Calculated properties

amorphous Ga-Zn oxide (Ga:Zn = 1:5), Zn atom (bonded to 4 O; 2.78 Å from the defect) at interstitial H (charge -1; as H on metal; nearest metals Zn at 1.6 Å, Zn at 1.7 Å, Zn at 2.2 Å, Zn at 2.8 Å and Zn at 3.2 Å)
functional: LAK on r²SCAN geometries
remark: such values missed their lab check; a learned potential made the glass; usually not the lowest form at this charge; includes a lasting rearrangement of the glass; the sign means little, as η is near 1
quadrupole coupling C_Q of ⁶⁷Zn: 21.5 MHz

a-Ga-Zn-O (cation ratio Ga:Zn = 5:1), Zn atom (bonded to 4 O; 3.50 Å from the defect) at interstitial H (charge -1; as H on metal; nearest metals Ga at 1.6 Å, Ga at 2.5 Å, Ga at 2.8 Å, Ga at 3.0 Å and Ga at 3.3 Å)
functional: HSE06 on r²SCAN geometries
remark: such values missed their lab check; a learned potential made the glass; usually not the lowest form at this charge; the sign means little, as η is near 1
quadrupole coupling C_Q of ⁶⁷Zn: -19.0 MHz

amorphous In-Ga-Zn oxide (In:Ga:Zn = 1:3:6), Zn atom (bonded to 4 O; to 3 O without the defect; 3.00 Å from the defect) at an O vacancy (charge +2; the missing O was bonded to 1 Ga and 2 Zn; nearest metals Ga at 1.8 Å, Zn at 2.6 Å, Zn at 3.0 Å, Zn at 3.3 Å and Zn at 3.5 Å)
functional: HSE06 on r²SCAN geometries
remark: such values missed their lab check; a learned potential made the glass; includes a lasting rearrangement of the glass
quadrupole coupling C_Q of ⁶⁷Zn: 21.7 MHz

a-In–Ga–Zn–O with cation ratio In:Ga:Zn = 2:3:1, Zn atom (bonded to 5 O; 2.59 Å from the defect) at interstitial H (charge +1; as a hydroxyl; nearest metals Ga at 2.6 Å, Zn at 2.6 Å, Ga at 2.6 Å, Ga at 2.9 Å and Ga at 3.3 Å)
functional: r2SCAN meta-GGA
remark: such values missed their lab check; a learned potential made the glass
quadrupole coupling C_Q of ⁶⁷Zn: 8.4 MHz
field-gradient asymmetry η: 0.43

amorphous InGaZnO4 of low density (4.75 g/cm³), Zn atom (neighbours O at 1.89, 1.90 and 1.97 Å; H at 1.84 Å; nearest metal Zn at 2.80 Å; 1.84 Å from the defect) at an O vacancy holding two H (charge +2; as one H on metal and a hydroxyl; the missing O was bonded to 1 In and 3 Zn; nearest metals Zn at 1.9 Å, In at 1.9 Å, Zn at 2.0 Å, Zn at 3.1 Å and Zn at 3.2 Å)
functional: r2SCAN meta-GGA
remark: such values missed their lab check; a learned potential made the glass
quadrupole coupling C_Q of ⁶⁷Zn: 30.4 MHz
field-gradient asymmetry η: 0.43

a-In–Ga–Zn–O with cation ratio In:Ga:Zn = 2:1:2, Zn atom (bonded to 5 O at 1.99 to 2.18 Å), defect-free quenched configuration #1
functional: LAK on r²SCAN geometries
remark: such values missed their lab check; a learned potential made the glass
quadrupole coupling C_Q of ⁶⁷Zn: -10.2 MHz

a-In-Zn-O (cation ratio In:Zn = 1:2), Zn atom (bonded to 4 O; 3.94 Å from the defect) (the lower in coupling of 2 such) at an O vacancy holding two H (charge +2; as one H on metal and a hydroxyl; the missing O was bonded to 2 In and 2 Zn; nearest metals Zn at 2.0 Å, In at 2.1 Å, In at 2.6 Å, Zn at 3.0 Å and Zn at 3.0 Å)
functional: LAK on r²SCAN geometries
remark: such values missed their lab check; a learned potential made the glass
quadrupole coupling C_Q of ⁶⁷Zn: 28.6 MHz

a-In–Ga–Zn–O with cation ratio In:Ga:Zn = 4:2:3, Zn atom (bonded to 4 O at 1.89 to 2.09 Å), defect-free quenched configuration #6
functional: LAK on r²SCAN geometries
remark: such values missed their lab check; a learned potential made the glass
quadrupole coupling C_Q of ⁶⁷Zn: 20.1 MHz

a-In–Ga–Zn–O with cation ratio In:Ga:Zn = 1:1:2, Zn atom (bonded to 4 O; 3.86 Å from the defect) at an O vacancy holding two H (charge 0; as two H on metals; the missing O was bonded to 2 In and 2 Zn; nearest metals Zn at 2.1 Å, Zn at 2.2 Å, In at 2.2 Å, In at 2.5 Å and Zn at 3.5 Å)
functional: r2SCAN meta-GGA
remark: such values missed their lab check; a learned potential made the glass
quadrupole coupling C_Q of ⁶⁷Zn: 11.3 MHz
field-gradient asymmetry η: 0.57

a-In–Ga–Zn–O with cation ratio In:Ga:Zn = 4:1:1, Zn atom (bonded to 4 O at 1.92 to 2.01 Å), defect-free quenched configuration #1
functional: r2SCAN meta-GGA
remark: such values missed their lab check; a learned potential made the glass; the sign means little, as η is near 1
quadrupole coupling C_Q of ⁶⁷Zn: -15.7 MHz
field-gradient asymmetry η: 0.90

amorphous Ga-Zn oxide (Ga:Zn = 1:1), Zn atom (bonded to 4 O; 2.80 Å from the defect) at interstitial H (charge -1; as a hydroxyl; nearest metals Ga at 2.3 Å, Zn at 2.5 Å, Zn at 2.8 Å, Zn at 2.9 Å and Zn at 3.0 Å)
functional: HSE06 on r²SCAN geometries
remark: such values missed their lab check; a learned potential made the glass; metals trap two of the electrons, and in HSE06 such forms are almost never as stable as charge +1; includes a lasting rearrangement of the glass
quadrupole coupling C_Q of ⁶⁷Zn: 22.4 MHz

a-In–Ga–Zn–O with cation ratio In:Ga:Zn = 2:1:1, Zn atom (bonded to 4 O; 3.52 Å from the defect) at an O vacancy holding two H (charge +2; as one H on metal and a hydroxyl; the missing O was bonded to 1 In, 1 Ga and 2 Zn; nearest metals In at 1.8 Å, Zn at 2.0 Å, Zn at 2.2 Å, Ga at 2.4 Å and Zn at 3.6 Å)
functional: HSE06 on r²SCAN geometries
remark: such values missed their lab check; a learned potential made the glass
quadrupole coupling C_Q of ⁶⁷Zn: 24.6 MHz

a-In–Ga–Zn–O with cation ratio In:Ga:Zn = 1:3:2, Zn atom (bonded to 5 O at 1.97 to 2.21 Å), defect-free quenched configuration #7
functional: LAK on r²SCAN geometries
remark: such values missed their lab check; a learned potential made the glass
quadrupole coupling C_Q of ⁶⁷Zn: 25.1 MHz

amorphous In-Ga-Zn oxide (In:Ga:Zn = 2:1:3), Zn atom (bonded to 4 O; 3.43 Å from the defect) at an O vacancy (charge 0; the missing O was bonded to 2 In, 1 Ga and 1 Zn; nearest metals Ga at 1.7 Å, In at 2.1 Å, In at 2.4 Å, Zn at 2.7 Å and Zn at 2.9 Å)
functional: LAK on r²SCAN geometries
remark: such values missed their lab check; a learned potential made the glass; it may ionize in a larger cell
quadrupole coupling C_Q of ⁶⁷Zn: 21.5 MHz

a-In-Zn-O (cation ratio In:Zn = 1:5), Zn atom (neighbours O at 1.89, 2.02 and 2.07 Å; H at 1.58 Å; nearest metal Zn at 2.86 Å; 1.58 Å from the defect) at interstitial H (charge -1; as H on metal; nearest metals Zn at 1.6 Å, Zn at 1.9 Å, Zn at 2.4 Å, Zn at 2.4 Å and Zn at 2.9 Å)
functional: HSE06 on r²SCAN geometries
remark: such values missed their lab check; a learned potential made the glass; usually not the lowest form at this charge
quadrupole coupling C_Q of ⁶⁷Zn: -21.4 MHz
field-gradient asymmetry η: 0.79

a-In–Ga–Zn–O with cation ratio In:Ga:Zn = 1:1:4, Zn atom (bonded to 4 O; 3.62 Å from the defect) at interstitial H (charge +1; as a hydroxyl; nearest metals Zn at 2.5 Å, In at 2.6 Å, Ga at 2.7 Å, In at 2.8 Å and Zn at 2.9 Å)
functional: HSE06 on r²SCAN geometries
remark: such values missed their lab check; a learned potential made the glass
quadrupole coupling C_Q of ⁶⁷Zn: 25.7 MHz